HSE06 on r2SCAN geometries gives a Zn atom (bonded to 4 O at 1.93 to 2.05 Å) in InGaZnO4 (amorphous, quench rate = 3 K/ps) (defect-free quenched configuration #3) (remark: such values missed their lab check; a learned potential made the glass) a C_Q (e²qQ/h) of ⁶⁷Zn of 29.1 MHz.